According to HSE06, Ga₂SbS₄ in #87 (+2.4% (001) biaxial strain, out-of-plane dimension fixed) has a lowest Γ-point phonon frequency excluding acoustic modes (imaginary reported as negative) of -56.90 cm^-1.